First-principles data

hafnium tantalum carbide HfTa3C2 (P-3m1, #164), (10-12)-oriented surface by DFT (r2SCAN) -> surface energy per unit area 2.95 J/m2
zirconium indium germanide Zr4InGe7 (Pmm2, #25) by DFT (r2SCAN) -> mean atomic volume 18.7 Å^3/atom
rhodium arsenide Rh2As (Pnma, #62), gap: HSE06, wavelength: 193, period: 100, width: 30, height: 150 by Meep, on PBEsol -> wire-grid polarizer extinction ratio at 193 nm 26.5 dB, transmittance of the wire-grid polariser at a wavelength of 193 nm 29 %
Na2ZnSiTe4 (I-4) by DFT (r2SCAN) -> formation energy from the elements -0.62 eV per atom
PrGeSi (I41md, #109) by DFT (r2SCAN) -> spectral width of the hyperbolic region 0.00 eV, chroma 6, CIELAB L* 83, CIE a* 0.00, yellowness (b*) 6, plasma energy (minimum over polarisation directions) 5.24 eV
Zn2GeSe4 (I-42m, #121) by DFT (r2SCAN) (remark: without LO-TO splitting) -> highest-frequency Γ mode without LO–TO splitting 277 cm⁻¹
Y-Mg-Ni compound YMgNi4 (F-43m, #216) by DFT (r2SCAN) (remark: the magnetic order is undecided) -> highest magnetic moment on any atom 0.16 μB, magnetization 0.07 T, absolute value of the spin polarization at E_F 26 %, energy of the lowest non-ferromagnetic order relative to the ferromagnetic state 1 meV per magnetic atom
Li-Ba-Bi compound Li4Ba3Bi4 (Immm, #71), (011)-oriented surface by r²SCAN+rVV10 -> surface energy per unit area 0.65 J/m2